{"formula": "CsMgCo₂Br₈", "sg": "P-1, triclinic", "xc": "r2SCAN+U+rVV10", "net spin moment [Bohr magnetons per atom]": 0.0}
{"formula": "NiCo₂RhO₆", "sg": "R3, rhombohedral", "xc": "r2SCAN+U", "net spin moment [Bohr magnetons per atom]": 0.3}
{"formula": "Ba₃EuBr₄F₄", "sg": "P4mm, tetragonal", "xc": "r2SCAN+rVV10", "net spin moment [Bohr magnetons per atom]": 0.6}
{"formula": "Mg₃RuO₆", "sg": "R-3, rhombohedral", "xc": "r2SCAN meta-GGA", "net spin moment [Bohr magnetons per atom]": 0.2}
{"formula": "CsPuTe₂", "sg": "R-3m, rhombohedral", "xc": "r2SCAN+rVV10", "net spin moment [Bohr magnetons per atom]": 1.2}
{"formula": "Tl₂CaFeCl₆", "sg": "P2₁/c, monoclinic", "xc": "r2SCAN+U+rVV10", "net spin moment [Bohr magnetons per atom]": 0.0}
{"formula": "ZnNiO(AsO4)", "sg": "Pnma", "xc": "r2SCAN+U", "net spin moment [Bohr magnetons per atom]": 0.1}
{"formula": "Mn3Ti3Sn2O16", "sg": "Cm", "xc": "r2SCAN+U", "net spin moment [Bohr magnetons per atom]": 0.0}
{"formula": "FrK₂CrO₄", "sg": "I-42m, tetragonal", "xc": "r2SCAN+U", "net spin moment [Bohr magnetons per atom]": 0.1}
{"formula": "CePd₂Ga", "sg": "Pnma, orthorhombic", "xc": "r2SCAN meta-GGA", "net spin moment [Bohr magnetons per atom]": 0.0}
{"formula": "Sr₂Rh₄AuSb₃", "sg": "P-4m2, tetragonal", "xc": "r2SCAN meta-GGA", "net spin moment [Bohr magnetons per atom]": 0.0}
{"formula": "Sr₂CuF₆", "sg": "Cmce, orthorhombic", "xc": "r2SCAN meta-GGA", "net spin moment [Bohr magnetons per atom]": 0.1}
{"formula": "Ca₃La₅", "sg": "P4/mmm, tetragonal", "xc": "r2SCAN meta-GGA", "net spin moment [Bohr magnetons per atom]": 0.0}
{"formula": "Sc₁₂Co₆Pt", "sg": "Im-3, cubic", "xc": "r2SCAN meta-GGA", "net spin moment [Bohr magnetons per atom]": 0.0}
{"formula": "LaZr₄Zn₅", "sg": "P4/mmm, tetragonal", "xc": "r2SCAN meta-GGA", "net spin moment [Bohr magnetons per atom]": 0.0}
{"formula": "PuAs", "sg": "Fm-3m", "experimental value": "saturation moment per atom = 0.335 μB", "xc": "r2SCAN+rVV10", "net spin moment [Bohr magnetons per atom]": 0.0}